formula, symmetry, system, theory, remark, formation energy [eV per atom]
InTe2, "P63/mmc, No. 194", -, r²SCAN+D3(BJ), -, -0.13
Ta4HfC4P, "I4/mmm, No. 139", -, DFT-PBEsol, -, -0.53
SnSc5Se4, "I4/m, No. 87", -, PET-OMat-S (machine-learned potential), -, -1.39
AlCrY2O6, "P4/mmm, No. 123", -, DFT-PBEsol, not the ground state, -2.95
Ga4ScYLa2, "P4/mmm, No. 123", -, DFT-r2SCAN, -, -0.65
KNaZnCdSbAs, P3m1, -, DFT-r2SCAN, -, -0.48
Ge2Si, "P63/mmc, No. 194", -, WC, doubtful: it includes the strain energy of another functional's geometry, 0.37
WTa4C4, "I4/m, No. 87", -, DFT-PBEsol, -, -0.59
GaNa2I3, "C2/c, No. 15", -, DFT-r2SCAN, -, -1.20
Co5Ir, "P-62m, No. 189", -, DFT (LDA), doubtful: it includes the strain energy of another functional's geometry, 0.04
Sn4CuPd2Ni, "C2/m, No. 12", -, DFT-HSE06, -, -0.39
ScMnSb2, "P-3m1, No. 164", -, SCAN, doubtful: it includes the strain energy of another functional's geometry, -0.59
GaHgCdCuS4, "I-4, No. 82", -, optB88-vdW, doubtful: it includes the strain energy of another functional's geometry, -0.65
LuLa3Te2SeS, "Pm, No. 6", -, DFT-HSE06, doubtful: it includes the strain energy of another functional's geometry, -1.92
W2TiSiC4, P3m1, -, optB86b-vdW, -, 0.20
Bi2Ti3ScP2, "P-3m1, No. 164", "P3m1-ordered, unlike-pair fraction 2%", DFT (LDA), doubtful: it includes the strain energy of another functional's geometry, -0.95